{"compound": "EuMnB4", "space_group": "Cmmm", "method": "DFT (r2SCAN)", "density [g/cm³]": 6.84, "energy above competing phases [meV/atom]": 43, "cohesive energy [eV/atom]": 5.47, "states at Fermi level [per eV per atom]": 0.36}